Computed values

HSE06 hybrid DFT run on orthorhombic Na2PSe3 [Cmce] (remark: doubtful: it includes the strain energy of another functional's geometry) finished: ΔHf = -0.81 eV per atom
r2SCAN meta-GGA run on (100) monoclinic Ca3Pd2Au7 surface [C2/m], 4.5 Å thick layer (remark: doubtful) finished: E_vac − EF = 3.88 eV
DFT (PBEsol) run on trigonal Zr6N6TeS2 [P-31m] finished: VRH shear modulus G = 80.25 GPa, Hill-averaged Young's modulus = 206.2 GPa, Γ-point frequency of the computational cell's topmost phonon branch = 658.8 1/cm, mixing energy relative to Zr2N2Te and Zr2N2S in the P-3m1 structure = 43.89 meV/atom, Poisson's ratio νH in the Hill approximation = 0.285, vL (polycrystal) = 6.630 km/s
r2SCAN meta-GGA run on ScRh2Pt [P4/mmm], Hf substituting for Sc, 1 in 8 (remark: doubtful) finished: substitution energy E_sub = -0.41 eV
SevenNet-l3i5 (machine-learned potential) run on hexagonal BaSr2Ag6 [P6/mmm], point defect Li(Ag), 1 of 18 replaced finished: substitution energy E_sub = 0.24 eV
DFT-LDA run on delafossite AgInO2 [R-3m], point defect Se(In), 1 of 7 replaced (remark: doubtful: it includes the strain energy of another functional's geometry) finished: substitution energy E_sub = 4.22 eV
rVV10 run on monoclinic Sn3Se3S [P21/m], sheet, 1-layer-thick film finished: cleavage energy = 0.62 J/m2
PBEsol+DMFT run on Nb5Rh [P2/m] finished: highest long-lived on-site d-electron moment in the paramagnetic (PM) phase = 0.099 Bohr magnetons, largest instantaneous d-shell magnetic moment = 1.739 Bohr magnetons, quasi-particle mass in units of the bare band mass = 1.112
MACE-MPA-0 (machine-learned potential) run on Sr4RhAg2 [C2/m], (110) surface, 4.4 Å film finished: specific surface energy = 0.50 J/m2
optPBE-vdW run on monoclinic Ga2Al10As3P5Sb4 [Cm] finished: ΔHf = -0.40 eV per atom
r2SCAN meta-GGA run on (100) monoclinic Cu2Ge3O8 surface [C2/m], 14.4 Å thick layer (remark: not the ground state) finished: conduction band minimum below the vacuum level = 5.95 eV
r2SCAN+SOC run on ZrGa2Al [I-4m2], (100) surface, 7.7 Å film finished: E_vac − EF = 4.34 eV
r2SCAN meta-GGA run on Ta3V4Sn [P4/mmm] finished: unit-cell parameter a = 4.506 Å, unit cell dimension c = 6.296 Å
r2SCAN meta-GGA run on rhombohedral La2CuSi [R3m] finished: unit-cell parameter a = 4.212 Å, unit cell dimension c = 18.57 Å, density ρ = 6.452 g cm⁻³, average distance from each atom to its closest neighbor = 2.748 Å, shortest interatomic contact = 2.439 Å
rVV10 run on Hf3TaS2Te5Se [Pm] finished: B0 = 31 GPa
HSE06 hybrid DFT run on TiAl12 [Im-3], (001) surface, 7.6 Å film finished: electronic DOS in a window of about ±0.2 eV centered on the Fermi energy = 0.247 states/eV per atom
r2SCAN meta-GGA run on PbMn2Br6, Cl substituting for Br (next to 3 Mn) in a sheet, 1 in 18 finished: unit-cell parameter a = 3.992 Å, b-axis lattice constant = 21.36 Å, thickness between the outermost atoms = 3.325 Å, mean dopant-site bond length (CN = 3) = 2.571 Å, ΔA_atom/A_atom = -0.555 %
HSE06 hybrid DFT run on monoclinic RbTlS5 [Cm], point defect V(Tl)^0, 28 atoms/cell finished: computed widest gap in the density of states around EF = 1.730 eV, computed ε(lowest unoccupied) − ε(highest occupied) = 0.842 eV, total magnetic moment per cell = 1 Bohr magnetons, maximum site-projected spin moment = 0.178 Bohr magnetons
r2SCAN meta-GGA run on (100) monoclinic CaLa2Ru surface [C2/m], 12.6 Å thick layer finished: E_vac − EF = 2.69 eV
HSE06 hybrid DFT run on (100) tetragonal Sr2CuGaO3S surface [P4/nmm], 5.8 Å thick layer finished: conduction band minimum below the vacuum level = 2.77 eV
HSE06 hybrid DFT run on (101) tetragonal Mg2GeSe4 surface [I-42m], 10.5 Å thick layer finished: specific surface energy = 0.30 J/m2
r2SCAN meta-GGA run on hexagonal Mn5Si3 [P63/mcm], point defect Cu(Mn) (15-fold site), 1 of 20 replaced (remark: doubtful: it includes the strain energy of another functional's geometry) finished: substitution energy E_sub = -5.30 eV
r2SCAN meta-GGA run on ScBiSb2Se6, point defect V(Sb)^0 (6-fold site) in a sheet, 20-atom supercell, elemental reference states finished: energy of formation = 2.50 eV
DFT (PBEsol) run on Ta7NbC4 [P3m1] finished: ΔHf = -0.65 eV per atom